## gas-phase dissociative electron attachment e⁻ + TeH(NHtBu) → TeH⁻ + NHtBu
B2GP-PLYP-D3(BJ)//ωB97X-D3(BJ) results
remark: not checked against measurements
thermochemical threshold at 0 K: 0.01 eV

## gas-phase ion-pair formation e⁻ + S(NMe2)2 → S(NMe2)⁻ + NMe2⁺ (rearranged) + e⁻
ωB97M-V//ωB97X-D3(BJ) results
remark: not checked against measurements
thermochemical threshold at 0 K: 6.66 eV